DFT (PBEsol) run on Zr2Zn in I4/mmm finished: magnetization M = 0.00 Bohr magnetons per atom
r2SCAN meta-GGA run on Cu4Al7 in I4/mmm finished: magnetization M = 0.00 Bohr magnetons per atom
r2SCAN+rVV10 run on MgSO4 in Cmcm finished: magnetization M = 0.00 Bohr magnetons per atom
r2SCAN meta-GGA run on BeSnP2 in I-42d finished: magnetization M = 0.00 Bohr magnetons per atom